First-principles data

reduced-density amorphous InGaZnO4 (ρ = 4.75 g cm⁻³), Zn atom (bonded to 3 O and 1 H; to 3 O without the defect; 1.69 Å from the defect) at an O vacancy holding one H (charge -1; as H on metal; the missing O was bonded to 2 Ga and 1 Zn; nearest metals Zn at 1.7 Å, Ga at 1.7 Å, Ga at 2.9 Å, Ga at 3.5 Å and In at 3.8 Å); HSE06 on r2SCAN geometries (remark: such values missed their lab check; a learned potential made the glass; metals trap two of the electrons, and in HSE06 such forms are almost never as stable as charge +1); ⁶⁷Zn quadrupolar coupling constant C_Q -23.4 MHz